1. BiScS3 (space group P21/m), carriers: electrons, per-atom: 0.05: r2SCAN superconducting temperature with 0.05 electrons per atom in r2SCAN 0.0 K, superconducting temperature by anisotropic theory with 0.05 electrons per atom in r2SCAN 0.0 K, electron-phonon coupling λ with 0.05 electrons per atom in r2SCAN 0.31, logarithmic mean energy of the phonons that couple with 0.05 electrons per atom in r2SCAN 12.9 meV
2. CuAu-ordered Ga0.5Al0.5As, carriers: electrons, per-atom: 0.05: r2SCAN superconducting temperature with 0.05 electrons per atom in r2SCAN 0.0 K, superconducting temperature by anisotropic theory with 0.05 electrons per atom in r2SCAN 0.0 K, electron-phonon coupling λ with 0.05 electrons per atom in r2SCAN 0.29, logarithmic mean energy of the phonons that couple with 0.05 electrons per atom in r2SCAN 15.6 meV
3. Ca2ZnAs2 (space group Cmc21), carriers: electrons, per-atom: 0.05: r2SCAN superconducting temperature with 0.05 electrons per atom in r2SCAN 1.9 K, superconducting temperature by anisotropic theory with 0.05 electrons per atom in r2SCAN 2.4 K, electron-phonon coupling λ with 0.05 electrons per atom in r2SCAN 0.57, logarithmic mean energy of the phonons that couple with 0.05 electrons per atom in r2SCAN 9.2 meV
4. ordered W0.5Mo0.5Se2 (space group P-6m2), carriers: electrons, per-atom: 0.05: r2SCAN superconducting temperature with 0.05 electrons per atom in r2SCAN 10.4 K, superconducting temperature by anisotropic theory with 0.05 electrons per atom in r2SCAN 10.3 K, electron-phonon coupling λ with 0.05 electrons per atom in r2SCAN 1.11, logarithmic mean energy of the phonons that couple with 0.05 electrons per atom in r2SCAN 10.9 meV
5. GaSnS3 (space group P-3m1), carriers: electrons, per-atom: 0.05: r2SCAN superconducting temperature with 0.05 electrons per atom in r2SCAN 3.4 K, superconducting temperature by anisotropic theory with 0.05 electrons per atom in r2SCAN 3.4 K, electron-phonon coupling λ with 0.05 electrons per atom in r2SCAN 0.54, logarithmic mean energy of the phonons that couple with 0.05 electrons per atom in r2SCAN 20.5 meV
6. ordered In0.5Ga0.5Se0.5S0.5 (space group R3m), carriers: electrons, per-atom: 0.05: r2SCAN superconducting temperature with 0.05 electrons per atom in r2SCAN 3.5 K, superconducting temperature by anisotropic theory with 0.05 electrons per atom in r2SCAN 3.3 K, electron-phonon coupling λ with 0.05 electrons per atom in r2SCAN 0.69, logarithmic mean energy of the phonons that couple with 0.05 electrons per atom in r2SCAN 9.8 meV
7. 4H-tin disulfide (space group P6_3mc), carriers: electrons, per-atom: 0.05: r2SCAN superconducting temperature with 0.05 electrons per atom in r2SCAN 8.9 K, superconducting temperature by anisotropic theory with 0.05 electrons per atom in r2SCAN 8.8 K, electron-phonon coupling λ with 0.05 electrons per atom in r2SCAN 0.73, logarithmic mean energy of the phonons that couple with 0.05 electrons per atom in r2SCAN 20.5 meV